* gas-phase abstraction Ni(tmeda)Cl2 + SiH3 → Ni(tmeda)Cl + SiH3Cl, tmeda: tetramethylethylenediamine: ωB97X-D3(BJ) first product's Hirshfeld charge on nickel -0.02 e, Si-Cl distance (new bond, second product) 2.05 Å, Mayer bond order (MBO) of the newly formed Si–Cl bond in the second product 1.13, Hirshfeld atomic charge of Si in the second reaction product 0.34 e
* gas-phase abstraction Ni(dmap)2 + OH → Ni(CH3N(CH3)CH2C(CH3)O)(dmap) + H2O, dmap: 1-dimethylamino-2-propoxide: ωB97X-D3(BJ) first product's Hirshfeld charge on nickel -0.02 e, O-H distance (new bond, second product) 0.96 Å, Mayer bond order (MBO) of the newly formed O–H bond in the second product 1.00, Hirshfeld atomic charge of O in the second reaction product -0.33 e
* abstraction NiCl2(g) + SiH3(g) → NiCl(g) + SiH3Cl(g): ωB97X-D3(BJ) first product's Hirshfeld charge on nickel 0.33 e, Si-Cl distance (new bond, second product) 2.05 Å, Mayer bond order (MBO) of the newly formed Si–Cl bond in the second product 1.13, Hirshfeld atomic charge of Si in the second reaction product 0.34 e
* gas-phase abstraction Ni(tmeda)Cl2 + H → Ni(CH3N(CH2)CH2CH2N(CH3)CH3)Cl2 + H2, tmeda: tetramethylethylenediamine: ωB97X-D3(BJ) (remark: spin-contaminated) first product's Hirshfeld charge on nickel 0.20 e